First-principles data

According to rev-vdW-DF2, the elementary step IrH(PF3)4* → Ir(PF3)4* + H* on NH-covered Ir(111) with 5.6 preadsorbed NH per nm² (periodic surface cell of 1.61 square nanometres) (remark: the layer has a lower arrangement that the search missed; the search may have missed a lower arrangement of the layer) has a length of the breaking Ir-H bond in the transition state of 2.02 Å, a magnitude of the imaginary vibrational wavenumber at the saddle point, slab kept rigid of 788 cm⁻¹, a transition-state net Bader charge of the adsorbate of -0.41 e and a zero-point vibrational energy correction to the forward reaction barrier of -0.12 eV.